DFT results

When the (100) surface of Hf4CN in Cmmm (3.8 Å film) is calculated with PBEsol, the nearest-neighbor distance averaged over all atoms is 2.185 angstrom, the film thickness measured between the outermost atomic centers is 2.788 angstrom and the minimum interatomic distance is 2.150 angstrom.

When a (11-20)-oriented PdCoOSe surface in #160 (film thickness 7.9 Å) is calculated with PBE, the nearest-neighbor distance averaged over all atoms is 2.034 angstrom, the film thickness measured between the outermost atomic centers is 6.855 angstrom and the minimum interatomic distance is 1.830 angstrom.

We ran PBE on the (010) surface of ZrPtSi in Pnma (7.8 Å film) and found that its nearest-neighbor distance averaged over all atoms is 2.540 angstrom, its film thickness measured between the outermost atomic centers is 6.239 angstrom and its minimum interatomic distance is 2.387 angstrom.

When a (100)-oriented NiAgIn$_4$ surface in #97 (film thickness 6.8 Å) is calculated with PBE, the nearest-neighbor distance averaged over all atoms is 2.665 angstrom, the film thickness measured between the outermost atomic centers is 5.795 angstrom and the minimum interatomic distance is 2.622 angstrom.

We ran PBE+D3(BJ) on an atomically thin sheet of Sn$_2$S$_3$Se in #26 (number of layers: 2) and found that its nearest-neighbor distance averaged over all atoms is 2.606 angstrom, its vertical height h between the lowest and highest atoms is 9.062 angstrom and its mean interlayer spacing ⟨d⟩ is 5.946 angstrom.

When an atomically thin sheet of WMoS$_4$ in #12 (layer count 1) is calculated with PBE+D3(BJ), the nearest-neighbor distance averaged over all atoms is 2.405 angstrom, the vertical height h between the lowest and highest atoms is 3.145 angstrom, the unit-cell edge length a is 3.156 angstrom and the cell parameter along the b axis is 5.467 angstrom.

When a (11-20)-oriented SrPbF$_4$ surface in #166 (film thickness 4.1 Å) is calculated with PBEsol, the nearest-neighbor distance averaged over all atoms is 2.326 angstrom, the film thickness measured between the outermost atomic centers is 2.234 angstrom and the minimum interatomic distance is 2.281 angstrom.

We ran PBE on a (010) film of CaZrSi2 (about 8 Å thick (on the ordered crystal's own axes), with Ba for the outermost Ca) and found that its nearest-neighbor distance averaged over all atoms is 2.669 angstrom, its vertical height h between the lowest and highest atoms is 7.667 angstrom and its separation between a replacement atom and the closest atom in the rest of the thin film is 3.228 angstrom.

We ran PBE on a (010)-oriented K$_2$CuAs surface in #63 (film thickness 7.6 Å) and found that its nearest-neighbor distance averaged over all atoms is 2.742 angstrom, its film thickness measured between the outermost atomic centers is 7.212 angstrom and its minimum interatomic distance is 2.307 angstrom.

We ran PBE on a (110)-oriented Ca$_3$BN$_3$ surface in #123 (film thickness 5.1 Å) and found that its nearest-neighbor distance averaged over all atoms is 1.881 angstrom, its film thickness measured between the outermost atomic centers is 2.501 angstrom and its minimum interatomic distance is 1.362 angstrom.

We ran PBE on a (111)-oriented L12 HfRh$_3$ surface (film thickness 4.5 Å) and found that its nearest-neighbor distance averaged over all atoms is 2.652 angstrom, its film thickness measured between the outermost atomic centers is 2.148 angstrom and its minimum interatomic distance is 2.652 angstrom.

When a (110)-oriented zircon-type BNbO$_4$ surface (film thickness 8.8 Å) is calculated with PBEsol, the nearest-neighbor distance averaged over all atoms is 1.569 angstrom, the film thickness measured between the outermost atomic centers is 8.367 angstrom and the minimum interatomic distance is 1.458 angstrom.

When a (11-20)-oriented InN surface (film thickness 10.7 Å) is calculated with PBE, the nearest-neighbor distance averaged over all atoms is 2.140 angstrom, the film thickness measured between the outermost atomic centers is 9.035 angstrom and the minimum interatomic distance is 2.083 angstrom.

When a (100)-oriented PtPdSi$_2$ surface in #31 (film thickness 3.6 Å) is calculated with PBEsol, the nearest-neighbor distance averaged over all atoms is 2.407 angstrom, the film thickness measured between the outermost atomic centers is 2.569 angstrom and the minimum interatomic distance is 2.407 angstrom.

When a (11-20)-oriented In$_5$P$_4$As surface in #160 (film thickness 8.5 Å) is calculated with PBE, the nearest-neighbor distance averaged over all atoms is 2.565 angstrom, the film thickness measured between the outermost atomic centers is 7.206 angstrom and the minimum interatomic distance is 2.544 angstrom.